Computed values

At the MACE-MPA-0 (machine-learned potential) level, hafnium germanate (010) in Cmmm, no. 65 (film thickness 9.9 Å) shows a surface energy σ of 1.1 J/m^2.